Computed values

Task: estimate the transition-state theory on RPBE with r2SCAN+rVV10's prefactor result for a lone molybdenum adatom on Mo(211) (remark: the same calculation in r2SCAN+rVV10 missed its lab check on barriers).
Answer: rate per path of hopping in the easiest direction (25 °C) 170 s⁻¹, rate per path of hopping in the easiest direction (100 °C) 20000 s⁻¹, rate per path of hopping in the easiest direction (250 °C) 4.4e+06 s⁻¹ and rate per path of hopping in the easiest direction (400 °C) 8.7e+07 s⁻¹

Q: What does rev-vdW-DF2 give for TaCp(NH)(CO)2 adsorbed on N-terminated ε-TaN(10-11) (remark: this method missed its lab check; some starts fell apart, so it may be short-lived)?
A: The formation energy (against Ta(s), CH4(g), H2O(g), NH3(g) and H2(g)) is 3.50 eV.

Task: estimate the r2SCAN+rVV10 result for single Sc atom on suspended single-layer 1H-MoSe2 with one V_Se in the top face (adsorbed from above) (remark: this method missed its lab check).
Answer: height above the sheet's mid-plane 2.05 Å

Q: What does r2SCAN+rVV10 give for the reaction Hf(MeCp)2Me(OMe) → C14H19HfO* + H* (by C-H scission; Hf(MeCp)2Me(OMe) = methoxo(methyl)bis(methylcyclopentadienyl)hafnium) on clean Cu(111) surface (1.48 nm² surface unit cell)?
A: The Bader charge of the reacting Cu atom at the transition state is 0.16 e, the Bader charge of the reacting C atom at the transition state is -0.65 e and the Bader charge of the reacting H atom at the transition state is -0.13 e.

Task: estimate the ωB97M-V/SMD//B3LYP-D4 result for aqueous Ga-As scission with OH⁻ as the etching species (Ga(OH)2(H2O)-AsH2 cluster for GaAs) (hydrolytic pathway, 1 M etchant, 2 added explicit waters) (remark: this method missed its lab check; the metal has fewer neighbors than in many solids, so may react far more easily than its film; the metal may hold too few waters; ωB97M-V's barriers on metals are below measured ones).
Answer: Gibbs energy barrier at 25 °C (largest rise from the reactants or any minimum reached first) 88.5 kJ/mol and log10 of the Eyring rate per bond in s⁻¹ (25 °C, 1 mol/L of etchant) -2.7

Q: What does CCSD(T)-corrected RPA+rSE//r2SCAN+rVV10 give for HNMe2 adsorbed on amorphous SiO2 with 4.1 OH per nm² (molecular adsorbate, areal density 0.69 nm⁻²) (remark: this method missed its lab check; one small patch, and a learned potential made the glass; the surface is metastable, as it has a lower form; at best metastable, as a reacted form is lower in r2SCAN+rVV10)?
A: The adsorption energy (negative if bound) is -0.87 eV.

Task: estimate the r2SCAN+rVV10 on rescaled PBEsol geometries result for the (3 2 -1) free surface of Ta (Im-3m) (off-cut from (110), not reconstructed) (remark: not checked against measurements; run without spin, though a magnetic state lies lower).
Answer: surface energy 3.10 J/m2

Task: estimate the r2SCAN + one-dimensional multiphonon theory with HSE06 coupling result for Zr on Hf's site next to a vacancy of O in monoclinic HfO2 (P21/c) (on the O site with 4 Hf neighbours at a mean 2.20 Å, net spin 0 μB at charge 0 and 1 μB at charge -1) (remark: such values missed their lab check badly, and real capture can be far faster).
Answer: direct multiphonon capture cross-section at 300 K (electron capture at charge 0) 2.1e-15 cm²

Q: What does ωB97X-D3(BJ) give for the reactant complex for NH3 + cyclo[OSiH2OSiH2] → NH2SiH2OSiH2OH in the gas phase (singlet; second reactant: a molecular model of a siloxane ring of two Si; surface modeled: silica)?
A: The Si-N distance (bond that the reaction forms) is 2.16 Å and the Si-N Mayer bond order (bond that the reaction forms) is 0.43.

Q: What does RPBE ΔSCF on r2SCAN+rVV10 geometries give for a Si atom (in C5H16NSi2; bonded to N and 3 C) of reacted SiMe3(NHSiMe3) (split into C5H16NSi2 (on Ru) and CH3 (on Ru)) on clean (110) surface of RuAl (surface coverage 1.00 nm⁻²) (remark: not checked against measurements; other products may be lower)?
A: The core-level Si 2p3/2 binding-energy shift (relative to Si bonded to N and 3 C in gaseous SiMe3(NHSiMe3), after adding the adsorbate-free surface's work function) is -0.43 eV.

Q: What does binary-encounter-Bethe (BEB) theory on Hartree-Fock orbitals with an ωB97M-V threshold give for gaseous IrH2Cl (name: chlorodihydridoiridium) (remark: not checked against measurements; Hartree-Fock's electronic state may differ from DFT's)?
A: The total electron-impact ionization cross section at 70 eV is 10.4 Å², the total electron-impact ionization cross section at 100 eV is 10.1 Å², the total electron-impact ionization cross section at 200 eV is 7.94 Å², the total electron-impact ionization cross section at 500 eV is 4.65 Å² and the total electron-impact ionization cross section at 1000 eV is 2.82 Å².

Q: What does r2SCAN+rVV10 give for the reaction HfCp(NMe2)3 → C11H22HfN3* + H* (by C-H scission; HfCp(NMe2)3 = (cyclopentadienyl)tris(dimethylamido)hafnium) at a full inhibitor layer of butyl(dimethylamino)dimethylsilane (bound by SiMe2(nBu)(NMe2) → SiC8H20N* + ½ H2; 2.0 per nm²) on clean W(110) surface (1.48 nm² surface unit cell)?
A: The Bader charge of the reacting W atom at the transition state is 0.09 e, the Bader charge of the reacting C atom at the transition state is 0.51 e and the Bader charge of the reacting H atom at the transition state is -0.35 e.

Q: What does ωB97M-V//ωB97X-D3(BJ) give for Cl atom loss from gas-phase MoFCl2⁻ to give MoFCl⁻ (remark: not checked against measurements)?
A: The dissociation energy at 0 K is 4.35 eV.

Q: What does HSE06 (partly with r2SCAN force constants) + T-matrix and Boltzmann transport give for a phosphorus interstitial defect (P_i) in 4H-SiC (4H phase, 1 × 10^20 cm^-3 of defects with charge +1, ignoring scattering by free carriers, mean over crystal directions) (remark: the same calculation in r2SCAN missed its lab check on dopants that give free carriers; the defect's scattering is probably a little low; from a small supercell, whose images affect the defect strongly)?
A: The lattice thermal conductivity at 200 K is 259 W/(m K), the lattice thermal conductivity at 400 K is 122 W/(m K) and the lattice thermal conductivity at 600 K is 85.6 W/(m K).

Q: What does r²SCAN give for niobium vacancy hopping in NbN (P-6m2) (self-diffusion)?
A: The relaxation volume (in the lowest state) is -4.8 Å³ and the relaxation volume (at the transition state) is -2.0 Å³.

Q: What does r²SCAN give for an O atom (bonded to 2 Ga and 1 Zn; 3.98 Å from the defect) at an O vacancy (charge 0; the missing O was bonded to 2 In and 1 Ga; nearest metals In at 1.5 Å, Ga at 1.7 Å, In at 2.5 Å, Zn at 3.2 Å and In at 3.5 Å) in low-density amorphous InGaZnO4 (5.53 g/cm³) (remark: not checked against measurements; a learned potential made the glass; with the core hole its sign may differ)?
A: The initial-state O 1s binding-energy shift (relative to its element's mean in the defect-free film) is -0.32 eV and the initial-state O 1s binding-energy shift (relative to the same atom without the defect) is 0.07 eV.